First-principles data

optB86b-vdW predicts that an In_{Pb} center in matlockite (PbFCl) (under -1.5% of biaxial strain in the (001) plane, 25% In) (remark: doubtful) has a total spin moment per cell of 0.061 Bohr magnetons and a maximum local spin moment of 0.027 Bohr magnetons.
r2SCAN meta-GGA gives an In_{Mg} center in Mg2SrAs2 in P-3m1 (under -3% of biaxial strain in the (0001) plane (on the ordered crystal's own axes), 25% In) (remark: doubtful) a total spin moment per cell of 0.976 Bohr magnetons.